Computed values

Ga₂InN₃ (space group I4̄m2), uniaxial strain ∥ [001]: -2% by PET-OMat-S (machine-learned potential) => energy relative to the unstrained cell 2.192 meV/atom, uniaxial stress, positive in tension -2.609 GPa
alpha-Nb₂C (space group Pnma), +2.25% (001) biaxial strain by DFT-PBEsol => volume 14 Å³ per atom